Calculated properties

With r2SCAN+rVV10, we obtain for antipolar orthorhombic (Pbca) Hf0.5Zr0.5O2 with Sr on 3.12% of the cation sites and Ta on 6.25% of the cation sites (stress-free, one quasi-random Zr15Hf14Ta2SrO64 cell) an ECN of Ta of 6.7, a mean interatomic distance from Ta to its bonded neighbors of 2.049 angstrom, an ECN of Hf of 6.8, a mean interatomic distance from Hf to its bonded neighbors of 2.135 angstrom, an ECN of Zr of 6.8 and a mean interatomic distance from Zr to its bonded neighbors of 2.147 angstrom.